Computed values

## CaSnN2 [R-3m]
DFT-PBEsol results
density: 4.136 g/cm³
mean distance to the nearest neighbour: 2.038 Å
lattice constant a: 3.758 Å
lattice constant c: 18.39 Å
mean distance from the Sn site to its 2 nearest neighbours: 1.896 Å

## hcp zinc metal, (0001)-plane biaxial strain: -2.4%
DFT-r2SCAN results
resistivity times mean free path, ρλ (along c): 8.790 10⁻¹⁶ Ω m²
mean in-plane stress, positive in tension: 0.774 GPa

## cubic aluminium arsenide, [111] axis strained uniaxially by -2%
DFT (LDA) results
mean electron effective mass: 0.39 m_e
experimental value: unstrained AlAs (zinc blende, F-43m): electron mass = 0.71 m_e (density-of-states)

## CsCl-type ruthenium monoaluminide, pressure: 10 GPa
WC results
remark: without LO-TO splitting
highest zone-center phonon frequency: 346 cm-1

## Mg3Al5 [Amm2]
DFT-r2SCAN results
remark: doubtful: it includes the strain energy of another functional's geometry
energy of mixing from Mg and Al in the P63/mmc structure: 9.094 meV/atom

## TiSiC2 [R3m], [1-100] axis strained uniaxially by +1%
DFT-PBEsol results
shear modulus (Hill average): 65.94 GPa
Young's modulus (Hill average): 176.9 GPa
energy relative to the unstrained cell: 1.006 meV/atom
uniaxial stress, positive in tension: 2.912 GPa
Poisson's ratio (Hill average): 0.341

## Zr3Al [Pm-3m], at 4 GPa
DFT-r2SCAN results
electron-phonon coupling constant λ: 0.433
electrons' mean free path at 300 K: 4.682 nm

## NbB [Cmcm], on the lattice of WB
DFT-PBEsol results
mean distance to the nearest neighbour: 2.081 Å
mean distance from the Nb site to its 7 nearest neighbours: 2.353 Å

## Y2HfB6 [R-3m]
DFT-r2SCAN results
remark: doubtful: it includes the strain energy of another functional's geometry
formation energy: -0.7 eV/atom

## Ga2AlBN4 [P-42m], (001)-plane biaxial strain: +0.75%
DFT-PBEsol results
lattice constant a: 4.285 Å
lattice constant c: 4.208 Å
density: 5.014 g/cm³
mean distance to the nearest neighbour: 1.746 Å
shortest distance from Al to its first shell of neighbours: 1.893 Å
longest distance from Al to its first shell of neighbours: 1.893 Å

## caesium auride (CsAu) [Pm-3m], pressure: 1.5 GPa
mBJ results
theoretical band gap: 0.9 eV
experimental value: CsAu (CsCl type, Pm-3m) at ambient pressure: optical gap = 2.6 eV (298 K)

## defect chalcopyrite ZnGa2S4 [I-4]
DFT-r2SCAN results
theoretical band gap: 3.0 eV